Q: What does DFT (PBEsol) give for SrSn5 in P6/mmm?
A: The atomic volume is 27.6 A^3/atom.

Task: estimate the HSE12 result for YZn2Ga2 in Fmmm.
Answer: near-Fermi-level density of states (DOS, window half-width ≈ 0.4 eV) 0.185 states/eV per atom

Task: estimate the DFT (PBEsol) result for HfRhPtGa in I-4m2.
Answer: computed band gap 0.00 eV

Q: What does rVV10 give for MgSbO2F in P21/m (-2% uniaxial deformation along [001]) (remark: without LO-TO splitting)?
A: The highest Γ-point phonon frequency is 644 cm⁻¹.

Task: estimate the HISS result for CoNi in R-3m.
Answer: computed band gap 0.00 eV

Q: What does vdW-DF-cx give for CsMgTlF4 in I4mm?
A: The atomic volume is 17.7 A^3/atom.

Task: estimate the rVV10 result for PtSnSeS2 in C2/m (-1.5% equibiaxial strain in (010)).
Answer: atomic volume 24.7 A^3/atom

Q: What does DFT (PBEsol) give for BaSWO6 in P3?
A: The electron band mass is 1.45 m₀.

Q: What does DFT (PBEsol) give for MnCo2AuN in P4/mmm?
A: The ΔEf is -0.14 eV atom⁻¹.

Q: What does HSE06+D3(BJ) give for Ti2Sn3S7Se3 in P3m1?
A: The atomic volume is 21.1 A^3/atom.

Task: estimate the r²SCAN+SOC result for InAl3BiAs3 in Pm.
Answer: electron band mass 0.08 m₀

Q: What does r²SCAN+rVV10 give for CdSn3O4 in Pmm2 (in the MgSn3O4 lattice) (remark: without LO-TO splitting)?
A: The highest Γ-point phonon frequency is 525 cm⁻¹.